GGA-PBEsol run on orthorhombic CSi3 (space group #42) finished: E_form = 0.24 eV per atom
GGA-PBE run on RhPtCu2 (space group P4/mmm) (remark: doubtful: it includes the strain energy of another functional's geometry) finished: E_form = 0.07 eV per atom
optB88-vdW run on NaCu2 (space group Fd-3m) finished: E_form = 0.04 eV per atom
DFT-LDA run on rhombohedral ScBiO3 (space group #155) (remark: doubtful: it includes the strain energy of another functional's geometry) finished: E_form = -2.67 eV per atom
GGA-PBE run on orthorhombic SrNi3Tl3 (space group #59) finished: E_form = 0.04 eV per atom
GGA-PBE run on trigonal ordered Sc0.5Ga0.5N (space group #156) finished: E_form = -1.21 eV per atom
MACE-MPA-0 (machine-learned potential) run on 10H-zinc sulfide, initial space group P63mc, form 1 finished: E_form = -0.82 eV per atom [experiment: ZnS (phase not stated): formation enthalpy -205.98 kJ/mol, or -1.0674 eV/atom (298.15 K)]
GGA-PBE run on Sc2AlN3 (space group P-3m1) finished: E_form = -1.62 eV per atom